DFT results

According to SevenNet-l3i5 (machine-learned potential), ZnPbSb2 (I-42d) has an E_form of 0.01 eV atom⁻¹.
At the AK13 level, tetragonal Mg3BN3 (P4/mmm) shows a CBM effective mass of 0.39 m_e.